Crystal	Space group	Case	Functional	Remark	Result
gas-phase reaction V(tBu)Cl3 → VCl3 + tBu	-	-	a collision-limit estimate on ωB97M-V//PBE0-D3(BJ)	not checked against measurements; unsure, as CCSD(T) disagrees	common logarithm of an upper bound on the high-pressure-limit rate constant in s⁻¹ at 200 °C 3.3; common logarithm of an upper bound on the high-pressure-limit rate constant in s⁻¹ at 300 °C 6.1; common logarithm of an upper bound on the high-pressure-limit rate constant in s⁻¹ at 400 °C 8.1
Cs	Fm-3m	-	r2SCAN + Boltzmann transport with electron-phonon scattering	this method missed its lab check on Hall coefficients for a constant mean free path	ordinary Hall coefficient for ωcτ ≪ 1 at 295 K (RH < 0 for electrons) -7.61 ×10⁻¹⁰ m³/C; μ_Hall (T = 295 K, e-ph scattering only) 120 cm²/Vs
interstitial F at the asymmetric 52.2° grain boundary (3 -4 0)/(2 -11 10) (Σ75) in bcc Mo	-	site ranked 67 of 129 from the most stable by a learned potential, 0.67 solute atoms per nm²	r2SCAN + Landauer transport	this method missed its lab check on pure metals' clean boundaries	increase in resistance-area product over the clean boundary 0.072 fΩ m²; areal resistance 1.02 fΩ m²; average electron reflection coefficient, incident from the (3 -4 0) grain 54.8 %; average electron reflection coefficient, incident from the (2 -11 10) grain 54.1 %; Landauer conductance per unit cross-sectional area 0.5360 ×10¹⁵ S/m²
CH₂CCHCH/Ru(10-15) adsorption system	-	-	r2SCAN+rVV10//rev-vdW-DF2	the same calculation in rev-vdW-DF2 missed its lab check	formation energy referenced to gas-phase CH₄ and H₂ 3.08 eV